Simulation summary

Formula; Case; Method; Remark; Result
low-density non-crystalline InGaZnO₄ (mass density 5.24 g/cm³); "In atom (bonded to 6 O; 2.82 Å from the defect) at interstitial H (charge -1; as a hydroxyl; nearest metals Ga at 2.5 Å, In at 2.6 Å, In at 2.8 Å, In at 2.8 Å and In at 3.1 Å)"; LAK on r2SCAN geometries; "such values missed their lab check, which had only other elements; a learned potential made the glass; metals trap two of the electrons, and in HSE06 such forms are almost never as stable as charge +1; the sign means little, as η is near 1"; ¹¹⁵In quadrupolar coupling constant C_Q -248 MHz
amorphous In-Ga-Zn-O (In:Ga:Zn = 4:1:1); "In atom (bonded to 5 O; 3.89 Å from the defect) at an O vacancy holding two H (charge +2; as one H on metal and a hydroxyl; the missing O was bonded to 3 In and 1 Ga; nearest metals In at 2.2 Å, In at 2.2 Å, In at 2.3 Å, Ga at 2.4 Å and In at 3.1 Å)"; r2SCAN; "such values missed their lab check, which had only other elements; a learned potential made the glass"; "¹¹⁵In quadrupolar coupling constant C_Q -111 MHz; EFG asymmetry parameter η 0.35"
amorphous oxide of In and Ga in the atomic ratio 3:1; "In atom (neighbours O at 2.05, 2.10, 2.11, 2.11 and 2.18 Å; nearest metal In at 3.20 Å; 2.25 Å from the defect) at an O vacancy (charge +2; the missing O was bonded to 1 In and 2 Ga; nearest metals Ga at 2.0 Å, Ga at 2.1 Å, In at 2.2 Å, Ga at 3.2 Å and In at 3.2 Å)"; r2SCAN; "such values missed their lab check, which had only other elements; a learned potential made the glass"; "¹¹⁵In quadrupolar coupling constant C_Q 180 MHz; EFG asymmetry parameter η 0.44"
amorphous In-Zn oxide (In:Zn = 2:1); "In atom (bonded to 5 O; to 4 O without the defect; 2.92 Å from the defect) at interstitial H (charge -1; as a hydroxyl; nearest metals In at 2.5 Å, Zn at 2.6 Å, In at 2.7 Å, In at 2.9 Å and In at 2.9 Å)"; LAK on r2SCAN geometries; "such values missed their lab check, which had only other elements; a learned potential made the glass; it may ionize in a larger cell; metals trap two of the electrons, and in HSE06 such forms are almost never as stable as charge +1; includes a lasting rearrangement of the glass"; ¹¹⁵In quadrupolar coupling constant C_Q -217 MHz
amorphous In-Ga-Zn oxide (In:Ga:Zn = 10:1:1); "In atom (bonded to 4 O; 2.94 Å from the defect) at interstitial H (charge +1; as a hydroxyl; nearest metals In at 2.5 Å, In at 2.7 Å, Zn at 2.7 Å, In at 2.9 Å and In at 3.1 Å)"; HSE06 on r2SCAN geometries; "such values missed their lab check, which had only other elements; a learned potential made the glass"; ¹¹⁵In quadrupolar coupling constant C_Q -75 MHz
amorphous In-Ga-Zn-O (In:Ga:Zn = 3:1:1); "In atom (bonded to 6 O; 3.92 Å from the defect) at an O vacancy holding one H (charge +1; as H on metal; the missing O was bonded to 2 In and 1 Ga; nearest metals Ga at 1.6 Å, In at 2.2 Å, In at 2.6 Å, In at 3.2 Å and In at 3.6 Å)"; LAK on r2SCAN geometries; "such values missed their lab check, which had only other elements; a learned potential made the glass; the sign means little, as η is near 1"; ¹¹⁵In quadrupolar coupling constant C_Q -162 MHz
amorphous In-Ga-Zn-O (In:Ga:Zn = 4:2:3); "In atom (bonded to 5 O; to 6 O without the defect; 2.87 Å from the defect) at interstitial H (charge -1; as a hydroxyl; nearest metals In at 2.3 Å, Zn at 2.5 Å, In at 2.6 Å, Zn at 2.8 Å and In at 2.9 Å)"; HSE06 on r2SCAN geometries; "such values missed their lab check, which had only other elements; a learned potential made the glass; metals trap two of the electrons, and in HSE06 such forms are almost never as stable as charge +1; includes a lasting rearrangement of the glass"; ¹¹⁵In quadrupolar coupling constant C_Q 157 MHz
amorphous oxide of In and Ga in the atomic ratio 1:5; "In atom (bonded to 5 O and 1 H; to 6 O without the defect; 2.08 Å from the defect) at an O vacancy holding one H (charge -1; as H on metal; the missing O was bonded to 1 In and 3 Ga; nearest metals Ga at 1.5 Å, Ga at 2.1 Å, Ga at 2.1 Å, In at 2.3 Å and In at 3.5 Å)"; HSE06 on r2SCAN geometries; "such values missed their lab check, which had only other elements; a learned potential made the glass; metals trap two of the electrons, and in HSE06 such forms are almost never as stable as charge +1"; ¹¹⁵In quadrupolar coupling constant C_Q 208 MHz
amorphous In-Ga-Zn-O (In:Ga:Zn = 2:1:1); "In atom (bonded to 5 O; 2.85 Å from the defect) at interstitial H (charge -1; as a hydroxyl; nearest metals Zn at 2.4 Å, Zn at 2.5 Å, In at 2.6 Å, In at 2.8 Å and In at 3.0 Å)"; r2SCAN; "such values missed their lab check, which had only other elements; a learned potential made the glass; metals trap two of the electrons, and in HSE06 such forms are almost never as stable as charge +1"; "¹¹⁵In quadrupolar coupling constant C_Q 117 MHz; EFG asymmetry parameter η 0.46"
amorphous In-Ga-Zn-O (In:Ga:Zn = 3:1:2); "In atom (bonded to 5 O; 2.65 Å from the defect) at interstitial H (charge +1; as a hydroxyl; nearest metals In at 2.6 Å, In at 2.7 Å, In at 2.7 Å, Zn at 2.9 Å and Ga at 3.0 Å)"; r2SCAN; "such values missed their lab check, which had only other elements; a learned potential made the glass; the structure isn't a minimum in HSE06"; "¹¹⁵In quadrupolar coupling constant C_Q 184 MHz; EFG asymmetry parameter η 0.35"
amorphous In-Ga-Zn-O (In:Ga:Zn = 5:1:3); "In atom (bonded to 6 O; 3.62 Å from the defect) at interstitial H (charge -1; as H on metal; nearest metals Zn at 1.7 Å, In at 1.8 Å, Zn at 2.6 Å, Zn at 3.1 Å and Ga at 3.2 Å)"; LAK on r2SCAN geometries; "such values missed their lab check, which had only other elements; a learned potential made the glass; usually not the lowest form at this charge"; ¹¹⁵In quadrupolar coupling constant C_Q 156 MHz
amorphous In-Zn oxide (In:Zn = 1:1); In atom (bonded to 6 O at 2.12 to 2.45 Å), defect-free, quenched sample 1; LAK on r2SCAN geometries; "such values missed their lab check, which had only other elements; a learned potential made the glass"; ¹¹⁵In quadrupolar coupling constant C_Q 123 MHz
a-In₂O₃; In atom (bonded to 6 O at 2.13 to 2.29 Å) (the lower in coupling of 2 such), quenched structure 4, no defects; r2SCAN; "such values missed their lab check, which had only other elements; a learned potential made the glass"; "¹¹⁵In quadrupolar coupling constant C_Q 129 MHz; EFG asymmetry parameter η 0.88"
amorphous oxide of In and Zn in the atomic ratio 1:5; "In atom (bonded to 5 O; 3.96 Å from the defect) at interstitial H (charge +1; as a hydroxyl; nearest metals Zn at 2.4 Å, Zn at 2.5 Å, Zn at 2.5 Å, Zn at 2.6 Å and Zn at 2.7 Å)"; LAK on r2SCAN geometries; "such values missed their lab check, which had only other elements; a learned potential made the glass; includes a lasting rearrangement of the glass"; ¹¹⁵In quadrupolar coupling constant C_Q -240 MHz
amorphous In-Ga-Zn-O (In:Ga:Zn = 1:2:1); "In atom (bonded to 6 O; 2.62 Å from the defect) at interstitial H (charge -1; as a hydroxyl; nearest metals In at 2.6 Å, Ga at 2.6 Å, In at 2.6 Å, Ga at 2.9 Å and Ga at 3.3 Å)"; LAK on r2SCAN geometries; "such values missed their lab check, which had only other elements; a learned potential made the glass; metals trap two of the electrons, and in HSE06 such forms are almost never as stable as charge +1; includes a lasting rearrangement of the glass; the sign means little, as η is near 1"; ¹¹⁵In quadrupolar coupling constant C_Q -61 MHz
amorphous In-Ga-Zn-O (In:Ga:Zn = 1:1:2); "In atom (bonded to 5 O; 2.76 Å from the defect) at interstitial H (charge +1; as a hydroxyl; nearest metals Zn at 2.2 Å, Zn at 2.5 Å, In at 2.6 Å, In at 2.8 Å and In at 2.8 Å)"; HSE06 on r2SCAN geometries; "such values missed their lab check, which had only other elements; a learned potential made the glass"; ¹¹⁵In quadrupolar coupling constant C_Q -233 MHz